DFT results

Q: What does PBEsol on rescaled r2SCAN geometries give for helium trapped by the silicon vacancy in titanium monosilicide (No. 62) (He next to 3 Ti, including the vacancy's formation, He taken from He gas, removed Si referred to the pure element) (remark: not checked against measurements)?
A: The E_sol (no ZPE) is 3.92 eV and the solution energy with zero-point vibrational energy (ZPVE) evaluated at the r2SCAN level is 4.00 eV.

Q: What does LAK on r2SCAN geometries give for an O atom (bonded to 3 In; 2.50 Å from the defect) at interstitial H (charge -1; as H on metal; nearest metals In at 1.8 Å, In at 2.0 Å, In at 3.1 Å, In at 3.2 Å and In at 3.2 Å) in amorphous-phase In2O3 (remark: such values missed their lab check; a learned potential made the glass; usually not the lowest form at this charge)?
A: The NQCC C_Q for ¹⁷O is 3.62 MHz.

Task: estimate the rev-vdW-DF2 on r2SCAN+rVV10 geometries result for the reaction Ti-O + H2S → Ti-SH + H-O of one molecule with one Ti-O bond in vitreous TiO2 (at one 2.17 Å bond picked as typical, with the attacked Ti bonded to 6 O, and the leaving O to 3 Ti at angles of 102° and 112° to the bond) (remark: the same calculation in r2SCAN+rVV10 missed its lab check on reaction energies; a learned potential made the glass; other bonds change too; the search is unsure in glasses with a metal; the attacked bond doesn't fully break; includes a lasting rearrangement of the glass).
Answer: ΔE_r with respect to the isolated gas molecule and the empty glass host (exothermic if < 0) 2.25 eV

Q: What does HSE06 hybrid DFT give for a normal Si-Si bond with an extra H atom near the interface of SiO2 on the (001) face of Si0.75Ge0.25 strained to Si (1.6 Å into the Si0.75Ge0.25 from interface 1) (remark: one site in one model; its depth differs with its charge)?
A: The net magnetic moment (spin only) in charge state 0 is 1 μ_B, the minimum bond length at the H atom (H–Si bond), charge state 0 is 1.481 Å, the IAO partial charge on H (charge state 0) is -0.16 e and the peak single-atom spin from Hirshfeld population analysis, on Ge, in the 0 charge state is 0.42 μ_B.

Task: estimate the PBEsol on r2SCAN+rVV10 geometries result for perovskite BaZrO3 with 1 Sc for Zr and 1 F for O in 8 formula units (lowest arrangement found, stress-free, space group Pm, pseudocubic axes a ≤ b ≤ c) (remark: this method missed its lab check; its symmetry isn't settled).
Answer: ion-clamped dielectric constant in the a direction 4.85, ε_∞ (E ∥ b) 4.86 and cc component of the high-frequency dielectric tensor ε_∞ 4.76

Task: estimate the DFT (PBEsol) result for the band of the O-H stretch of hydrogen-bonded OH bonded to Ga and In (the higher in wavenumber of 2 such; one mode per cell) at the reacting site before the step O-H* + O-SiH2(NEt2)* → (O)2SiH2* + HNEt2 (earlier: SiH2(NEt2)2 binds at O-H and loses NEt2 as HNEt2) on a-InGaZnO4 surface at a coverage of 6.9 OH/nm² (1.2 nm² cell) (remark: not checked against measurements; one small patch, and a learned potential made the glass).
Answer: IR intensity per cell with the field normal to the surface 11 km/mol

Q: What does PBEsol on HSE06 geometries give for a Mg interstitial defect in elemental silicon (charge +1, spin 1/2, about Td symmetry, nucleus: Si with 4 Si at 2.34 to 2.35 Å, 4.84 Å from the atom with the most spin, mean of 4 alike) (remark: probably depends on the cell's size; sensitive to the k-mesh; the isotropic part lacks core polarization)?
A: The isotropic hyperfine constant a(²⁹Si) is -55.7 MHz and the axial spin-dipolar term b of the ²⁹Si A-tensor (A∥ = a_iso + 2b) is -1.76 MHz.

Q: What does r2SCAN meta-GGA give for one additional Mg atom in an amorphous SiOₓ network with x = 1.75 (Fermi level at mid-gap) (remark: not checked against measurements; the glass is a bond-switching model; no lower charge was tried)?
A: The equilibrium charge state is 0.00 e.